First-principles data

OFR2 predicts that ordered TaTe1.75S0.25 (space group #6) (remark: doubtful: the cells may differ in a second way, such as a distortion that only some of them made, so their differences needn't come from the stated change) has a density of electronic states g(E) within roughly 0.4 eV on either side of the Fermi level of 0.537 states/eV per atom.

r²SCAN+D3(BJ) gives Ga substituting for Si (GaSi) (site 2 of 4) in HfTi4Mo3Si8 (space group #25) (1 out of 16) a density of electronic states g(E) within roughly 0.4 eV on either side of the Fermi level of 0.533 states/eV per atom.

DFT (PBEsol) predicts that a neutral missing Y atom (VY) in SrCa2YSe4 (space group #10) (32-atom simulation cell) has a density of electronic states g(E) within roughly 0.4 eV on either side of the Fermi level of 0.147 states/eV per atom.

DFT (PBEsol) predicts that a neutral missing As atom (VAs) in CsCuAs (space group #12) (36-atom simulation cell) has a density of electronic states g(E) within roughly 0.4 eV on either side of the Fermi level of 0.556 states/eV per atom.